formula	symmetry	theory	result
HfSnO4	P21212	DFT (r2SCAN)	a-axis lattice thermal conductivity at 300 K (r2SCAN, phonon BTE) 14.88 W/m·K; κph(300 K) parallel to b from the Peierls–Boltzmann equation at the r²SCAN level 14.15 W/m·K; κL along c at 300 K (r2SCAN-BTE) 9.03 W/m·K; thermal-conductivity-weighted median phonon mean free path at 300 K from r2SCAN BTE calculations 62.3 nm; lattice contribution to the thermal conductivity at 300 K (directional average, single isotope per element, r2SCAN + BTE) 12.85 W/m·K; 4ph scattering rate Γ_4ph normalised by the total rate for heat-carrying modes at 300 K (BTE with r2SCAN force constants) 2.8 %
Pt2TiO6	P-31m	r²SCAN+rVV10	a-axis lattice thermal conductivity at 300 K (r2SCAN, phonon BTE) 17.20 W/m·K; κph(300 K) parallel to b from the Peierls–Boltzmann equation at the r²SCAN level 17.20 W/m·K; κL along c at 300 K (r2SCAN-BTE) 3.60 W/m·K; thermal-conductivity-weighted median phonon mean free path at 300 K from r2SCAN BTE calculations 42.6 nm; lattice contribution to the thermal conductivity at 300 K (directional average, single isotope per element, r2SCAN + BTE) 12.70 W/m·K; maximum over directions of the r2SCAN lattice thermal conductivity (LTC) at 300 K 17.20 W/m·K
Nb4Ba5O15	#164	DFT (r2SCAN)	a-axis lattice thermal conductivity at 300 K (r2SCAN, phonon BTE) 2.92 W/m·K; κph(300 K) parallel to b from the Peierls–Boltzmann equation at the r²SCAN level 2.92 W/m·K; κL along c at 300 K (r2SCAN-BTE) 2.04 W/m·K; thermal-conductivity-weighted median phonon mean free path at 300 K from r2SCAN BTE calculations 22.7 nm; lattice contribution to the thermal conductivity at 300 K (directional average, single isotope per element, r2SCAN + BTE) 2.63 W/m·K; 4ph scattering rate Γ_4ph normalised by the total rate for heat-carrying modes at 300 K (BTE with r2SCAN force constants) 8.9 %
BeSeO4	#152	r²SCAN+rVV10	a-axis lattice thermal conductivity at 300 K (r2SCAN, phonon BTE) 5.33 W/m·K; κph(300 K) parallel to b from the Peierls–Boltzmann equation at the r²SCAN level 5.33 W/m·K; κL along c at 300 K (r2SCAN-BTE) 9.91 W/m·K; thermal-conductivity-weighted median phonon mean free path at 300 K from r2SCAN BTE calculations 51.3 nm; lattice contribution to the thermal conductivity at 300 K (directional average, single isotope per element, r2SCAN + BTE) 6.91 W/m·K; 4ph scattering rate Γ_4ph normalised by the total rate for heat-carrying modes at 300 K (BTE with r2SCAN force constants) 16.0 %